BEEF-vdW on rev-vdW-DF2 geometries run on bare Ti(0001) surface, ordered monolayer of the phosphonic acid C10H6F17O3P (R-PO(OH)2 → RPO3H* + ½ H2, R = 1H,1H,2H,2H-perfluorodecyl), 2.25 molecules/nm², 1 per cell (remark: not checked against measurements; r2SCAN+rVV10's magnetism here may be an artefact) finished: work function Φ of the uncoated substrate = 4.53 eV
BEEF-vdW on rev-vdW-DF2 geometries run on bare Ta(110) surface, ordered monolayer of the carboxylic acid C13H10O2 (R-COOH → RCOO* + ½ H2, R = biphenyl-4-yl), 4.35 molecules/nm², 2 per cell (remark: not checked against measurements) finished: work function Φ of the uncoated substrate = 5.00 eV
optB88-vdW on rev-vdW-DF2 geometries run on bare Pd(111) surface, ordered monolayer of the carboxylic acid C5H10O2 (R-COOH → RCOO* + ½ H2, R = butyl), 3.81 molecules/nm², 1 per cell (remark: not checked against measurements; r2SCAN+rVV10's magnetism here may be an artefact; noisy by about 0.05 eV) finished: work function Φ of the uncoated substrate = 5.59 eV
r2SCAN+rVV10 on rev-vdW-DF2 geometries run on bare Cu(110), ordered monolayer of the phosphonic acid C6H7O3P (R-PO(OH)2 → RPO3H* + ½ H2, R = phenyl), 3.72 molecules per nm², 1 per cell (remark: not checked against measurements) finished: work function Φ of the uncoated substrate = 4.55 eV
optB88-vdW on rev-vdW-DF2 geometries run on bare Ni(111) surface, ordered monolayer of the carboxylic acid C13H23F3O2 (R-COOH → RCOO* + ½ H2, R = 12,12,12-trifluorododecyl), 3.21 molecules/nm², 1 per cell (remark: not checked against measurements; noisy by about 0.05 eV) finished: work function Φ of the uncoated substrate = 5.38 eV
optB88-vdW on rev-vdW-DF2 geometries run on bare Co(0001) surface, ordered monolayer of the alcohol C12H26O (R-OH → RO* + ½ H2, R = dodecyl), 4.76 molecules/nm², 1 per cell (remark: not checked against measurements; noisy by about 0.05 eV) finished: work function Φ of the uncoated substrate = 5.24 eV
optB88-vdW on rev-vdW-DF2 geometries run on bare Al(111), ordered monolayer of the phosphonic acid C11H25O4P (R-PO(OH)2 → RPO3H* + ½ H2, R = 11-hydroxyundecyl), 3.63 molecules per nm², 1 per cell (remark: not checked against measurements; noisy by about 0.05 eV) finished: work function Φ of the uncoated substrate = 4.23 eV
rev-vdW-DF2 run on uncovered β-Mo2N (001) surface, ordered monolayer of the thiol C12H26S (R-SH → RS* + ½ H2, R = dodecyl), 3.69 molecules/nm², 2 per cell (remark: not checked against measurements; r2SCAN+rVV10's magnetism here may be an artefact) finished: work function Φ of the uncoated substrate = 4.14 eV